Computed values

Formula	Space group	System	Functional	Remark	Result
vanadium aluminum carbide (V2AlC)	P63/mmc, No. 194	Co on the C site (Co_C)	optB86b-vdW on r²SCAN geometries	not checked against measurements	Co impurity formation energy, referenced to bulk Co and diamond 4.35 eV
titanium disilicide (TiSi2)	Fddd, No. 70	Sn on the Ti site (Sn_Ti)	optB86b-vdW on r²SCAN geometries	not checked against measurements	dissolution energy of Sn with elemental bulk Sn and Ti as reference states 4.59 eV
one extra Co atom in porous carbon-doped silicon oxide (SiCOH) with two methyl groups for each three Si	-	q = +1 e, Fermi level in mid-gap, arithmetic mean over the global-minimum sites of the cells	r²SCAN+rVV10 on r²SCAN geometries	not checked against measurements; the glass is a bond-switching model	incorporation energy with respect to bulk Co 2.83 eV; dissolution energy with respect to a free Co atom -2.06 eV
cobalt monosilicide (CoSi)	P213, No. 198	C bound to the Co vacancy, C coordinated by 2 Co and 4 Si, vacancy formation energy included, C referenced to diamond and removed Co to elemental Co	DFT (r2SCAN)	not checked against measurements	solution energy without ZPE correction 4.97 eV
ZrN	Fm-3m	interstitial Ta	optB86b-vdW on r²SCAN geometries	not checked against measurements	E_sol(Ta) vs. bulk Ta 10.64 eV
thallium interstitial in amorphous InGaZnO4	-	q = +3 e, Fermi level in mid-gap, arithmetic mean over the global-minimum sites of the cells	DD-PBE0 on r²SCAN geometries	not checked against measurements; a learned potential made the glass	dissolution energy with respect to a free Tl atom -2.94 eV
P-doped silica glass (PSG, atomic P/Si = 1/8, Si32P4O74 supercell)	-	one Ar atom, energetically preferred site in one glass model, centered 3.13 Å from the nearest atom of the unperturbed network, closest approach Ar–O at 3.17 Å	r²SCAN+rVV10	not checked against measurements; the glass is a bond-switching model	ΔE_sol (free gas → dissolved state, negative if exothermic) -0.25 eV; E_sol(with ZPE) − E_sol(without ZPE) 0.01 eV
tungsten mononitride (WN)	Pm-3m, No. 221	Li at an interstitial site (Li_i)	RPBE on r²SCAN geometries	not checked against measurements	E_sol(Li) vs. bulk Li -1.55 eV